Calculated properties

monolayer SnSe on Cr(110) was studied in r²SCAN+rVV10 (remark: the sheet didn't stay whole), where its interlayer distance equals 1.948 angstrom.
Within r²SCAN+rVV10, a film of zinc(0001) on potassium chloride (001) is found to have an interfacial distance of 3.17 angstrom.
Pb(111) on BaO-ended BaZrO3(001) (cubic perovskite structure) was studied in r²SCAN+rVV10, where its interfacial distance equals 3.02 angstrom.
a film of rhodium(001) on lithium aluminate (100) was studied in r²SCAN+rVV10, where its interfacial distance equals 2.18 angstrom.
a film of tungsten(110) on quartz-structured silica(0001) was studied in r²SCAN+rVV10, where its interfacial distance equals 3.29 angstrom.
a film of iron(110) on lithium aluminate (100) was studied in r²SCAN+rVV10, where its interfacial distance equals 1.80 angstrom.
monolayer SnSe on Ti(0001) was studied in r²SCAN+rVV10 (remark: the sheet didn't stay whole), where its interlayer distance equals 1.886 angstrom.
monolayer zirconium trisulfide on an antimony(01-12) electrode was studied in r²SCAN+rVV10, where its interlayer distance equals 3.389 angstrom and its sheet-induced vacuum level shift equals 0.587 eV.
Within r²SCAN+rVV10, Pd(111) on SiO2(111) (α-cristobalite structure) is found to have an interfacial distance of 2.57 angstrom.
Pb(111) on HfGeO4(001) (scheelite structure) was studied in r²SCAN+rVV10, where its interfacial distance equals 2.93 angstrom.
monolayer antimony telluride on an antimony(01-12) electrode was studied in r²SCAN+rVV10, where its interlayer distance equals 3.347 angstrom.
a film of cadmium(0001) on lithium tantalate (11−20) was studied in r²SCAN+rVV10, where its interfacial distance equals 2.24 angstrom.